DFT results

## tetragonal Fe3Pd2Pt (P4/mmm, tetragonal)
LAK results
DOS near EF (about ±0.2 eV): 0.592 states/eV per atom
spin polarization near EF: -62.85 %
maximum local spin moment: 3.358 μB

## rhombohedral CNb3P3Ta (R3m, rhombohedral)
LDA results
DOS near EF (about ±0.2 eV): 0.552 states/eV per atom

## tetragonal HTi (P42/mmc, tetragonal), pressurized to 10 GPa
WC results
DOS near EF (about ±0.2 eV): 0.540 states/eV per atom
average Fermi velocity: 2.481 10⁵ m/s

## PbSnO2Te (I4mm)
r²SCAN+rVV10 results
DOS near EF (about ±0.2 eV): 0.249 states/eV per atom

## orthorhombic MoN2Nb (Pmm2, orthorhombic)
GGA-PBEsol results
DOS near EF (about ±0.2 eV): 0.388 states/eV per atom
average Fermi velocity: 4.582 10⁵ m/s

## tetragonal HfO6Pb2Ta (P4/mmm, tetragonal)
GGA-PBE results
DOS near EF (about ±0.2 eV): 0.332 states/eV per atom

## AuO2 (Cmcm), +3% biaxial strain in the (001) plane
r²SCAN+rVV10 results
DOS near EF (about ±0.2 eV): 0.732 states/eV per atom

## L12 MnPt3
PW91 results
DOS near EF (about ±0.2 eV): 0.813 states/eV per atom
average Fermi velocity: 3.890 10⁵ m/s
spin polarization near EF: 21.71 %
maximum local spin moment: 3.860 μB
measured: ordered moment = 3.64 μB (Cu3Au type, for Mn, ordered state)

## hexagonal MoSnTe4 (P-6m2, hexagonal)
r²SCAN results
DOS near EF (about ±0.2 eV): 0.336 states/eV per atom

## SeSnTe, freestanding sheet, strained +1.2% along both in-plane axes
GGA-PBEsol results
DOS near EF (about ±0.2 eV): 0.368 states/eV per atom
E_strained − E_unstrained: 2.580 meV atom⁻¹
avg. in-plane σ2D (tension > 0): 0.796 N/m

## tetragonal O6SnSr2Ta (P4/mmm, tetragonal)
LAK results
DOS near EF (about ±0.2 eV): 0.218 states/eV per atom

## orthorhombic Al4CoNi2Ru (Pmmm, orthorhombic)
GGA-PBE results
DOS near EF (about ±0.2 eV): 0.365 states/eV per atom
spin polarization near EF: 5.86 %
maximum local spin moment: 0.207 μB

## tetragonal CNNbW (I-4m2, tetragonal), lattice fixed to that of WCrCN
AM05 results
DOS near EF (about ±0.2 eV): 0.430 states/eV per atom

## face-centered cubic Tl
GGA-PBEsol results
DOS near EF (about ±0.2 eV): 0.565 states/eV per atom
average Fermi velocity: 11.21 10⁵ m/s

## cubic Rb4S4V (P-43m, cubic), under biaxial strain of -2% in the (110) plane
GGA-PBE results
DOS near EF (about ±0.2 eV): 0.580 states/eV per atom
spin polarization near EF: 100 %
maximum local spin moment: 0.955 μB
E_strained − E_unstrained: 2.268 meV atom⁻¹
average in-plane stress (σxx + σyy)/2 (tensile > 0): -0.531 GPa

## MoReS4, freestanding sheet, -0.5% in-plane uniaxial strain perpendicular to the shortest lattice vector
GGA-PBE results
DOS near EF (about ±0.2 eV): 0.558 states/eV per atom
E_strained − E_unstrained: 0.209 meV atom⁻¹
2D uniaxial stress σ (positive in tension): -0.428 N/m

## WRu2 (Fd-3m)
GGA-PBE results
DOS near EF (about ±0.2 eV): 1.315 states/eV per atom

## Ga5N2P2As (I-4m2)
BLYP results
remark: doubtful
DOS near EF (about ±0.2 eV): 0.027 states/eV per atom

## alpha-Sn (Fd-3m, cubic)
WC results
DOS near EF (about ±0.2 eV): 0.097 states/eV per atom

## monoclinic HTaV (Cm, monoclinic), under biaxial strain of -1% in the (001) plane
r²SCAN results
DOS near EF (about ±0.2 eV): 0.585 states/eV per atom
average Fermi velocity: 4.642 10⁵ m/s

## Ga3Ge2 (P4/mbm), on the lattice of Hf3Ge2
MS2 results
remark: doubtful
DOS near EF (about ±0.2 eV): 0.479 states/eV per atom

## orthorhombic TaTi (Cmmm, orthorhombic), uniaxially strained by -1.2% along [100]
PBEsol+SOC results
DOS near EF (about ±0.2 eV): 1.744 states/eV per atom
average Fermi velocity: 3.366 10⁵ m/s

## Au2Na (Fd-3m)
GGA-PBEsol results
DOS near EF (about ±0.2 eV): 0.232 states/eV per atom
Poisson's ratio (Voigt–Reuss–Hill average): 0.336
longitudinal sound speed in the polycrystalline material: 3.354 km/s
transverse sound velocity vt of the polycrystalline aggregate: 1.667 km/s
ΘD (elastic): 204.9 K

## B2 AlCo (Pm-3m, cubic)
LDA results
DOS near EF (about ±0.2 eV): 0.435 states/eV per atom
average Fermi velocity: 3.239 10⁵ m/s

## hexagonal As3LaSb2 (P-6m2, hexagonal)
revPBE results
remark: doubtful
DOS near EF (about ±0.2 eV): 0.341 states/eV per atom

## Zr2VSe3Te3 (P3m1)
PBE+D3(BJ) results
DOS near EF (about ±0.2 eV): 0.466 states/eV per atom
spin polarization near EF: 43.54 %
maximum local spin moment: 1.279 μB

## 4H-Ag (P63/mmc)
r²SCAN results
DOS near EF (about ±0.2 eV): 0.265 states/eV per atom
average Fermi velocity: 14.26 10⁵ m/s

## rhombohedral CuF6Sn (R-3, rhombohedral), uniaxially strained by +2% along [0001]
GGA-PBE results
DOS near EF (about ±0.2 eV): 0.517 states/eV per atom
spin polarization near EF: -100 %
maximum local spin moment: 0.756 μB

## hexagonal CHg2Na2Te (P-6m2, hexagonal)
LDA (VWN) results
DOS near EF (about ±0.2 eV): 0.421 states/eV per atom

## tetragonal Al5Cu3Pt2 (P4/mmm, tetragonal), under biaxial strain of -0.75% in the (001) plane
LDA results
remark: doubtful
DOS near EF (about ±0.2 eV): 0.283 states/eV per atom

## hexagonal CuRh (P-6m2, hexagonal)
GGA-PBEsol results
DOS near EF (about ±0.2 eV): 1.372 states/eV per atom
average Fermi velocity: 2.765 10⁵ m/s
spin polarization near EF: -11.97 %
maximum local spin moment: 0.260 μB

## tetragonal Fe2LaO6Sr (P4/mmm, tetragonal), ferromagnetic
GGA-PBE results
DOS near EF (about ±0.2 eV): 0.334 states/eV per atom
spin polarization near EF: -38.45 %
maximum local spin moment: 2.868 μB